Simulation summary

compound	space group	case	theory	E_strained − E_unstrained [meV/atom]	average in-plane stress (tensile positive) [GPa]
TaWMoP3	Cm	-2% biaxial strain in the (100) plane	PET-MAD-S 1.6 (machine-learned potential)	13.52	-7.615